Simulation summary

Crystal	Symmetry	Functional	Bulk modulus [GPa]
Mg$_{15}$NbSi$_{16}$O$_{48}$	Cm, #8	DFT-r2SCAN	223